Experiment gives NbSe2 (P63/mmc) a = 3.45 Å (2H). At the r²SCAN+D3(BJ) level, 2H-NbSe2 shows a unit-cell parameter a of 3.458 Å and a c of 12.92 Å.
At the HSE06+D3(BJ) level, a two-dimensional crystal of Zr2TiSe3Te3 in Cm (2 layers) shows a work function φ of 4.98 eV.
According to r2SCAN, O substituting for N in TiZrCN in R3m (1 in 7) has a unit-cell parameter a of 3.170 Å, a c of 15.52 Å, an avg. dopant–NN distance (6 neighbors) of 2.309 Å and a per-atom volume change ΔV/V0 of 0.181 %.
According to PBEsol, a neutral Ga vacancy (10-fold site) in CaNi4Ga8 in C2/m (26-atom cell) has an average DOS within approximately ±0.4 eV of the Fermi level of 0.436 states/eV per atom.
According to r2SCAN, the (100) face of CaRuCoAs2 in I-4m2 (5.9 Å film) (remark: doubtful: it includes the strain energy of another functional's geometry) has a specific surface energy of 1.41 J/m2.
At the LDA level, the (010) face of wurtzite-derived ZnTiN2 (16.2 Å film) shows an E_vac − E_VBM of 4.78 eV.
At the r²SCAN+SOC level, Zn substituting for Si (site 5 of 5) in CoPtNi2Si5 in P3m1 (1 in 20) shows an average DOS within approximately ±0.4 eV of the Fermi level of 0.362 states/eV per atom.
At the HSE06 level, the (10-10) surface of Ti2PtAl3 in P63/mmc (8.9 Å film) (remark: doubtful: it includes the strain energy of another functional's geometry) shows a specific surface energy of 1.69 J/m2.
At the HSE06 level, the (100) face of K2MgGeS4 in I-42m (11.4 Å film) shows a theoretical band-gap energy of 4.08 eV.
At the r2SCAN level, the (010) face of TaMo in C2/m (9.0 Å film) shows a work function φ of 4.63 eV.
According to r2SCAN, Cs2NaAuF6 in I4/mmm has a unit-cell parameter a of 6.053 Å and a c of 9.916 Å.
At the PBEsol+D3 level, the (001) face of SnGe2 in I41/amd (18.0 Å film, hydrogen-capped) (remark: doubtful: it includes the strain energy of another functional's geometry) shows a surface formation energy with respect to the bulk and H2 molecules of 0.600 J/m2.
At the r2SCAN level, Zr2CoNi2PdGe3 in Amm2 shows a Ni–neighbour distance averaged over the 10 closest atoms of 2.655 Å.
According to HSE12s, the (001) surface of TlMnCl3 in Pnma (14.4 Å film) has a highest spin moment of any atom of 4.630 μB.
According to PBEsol+SOC, Ga on the Si site in SrAuSi in P-6m2 (1 in 8) has a substitutional energy of 0.18 eV.
According to PET-OMat-S (machine-learned potential), BaSr3CaZn in I4/mmm has a bulk elastic modulus of 14 GPa.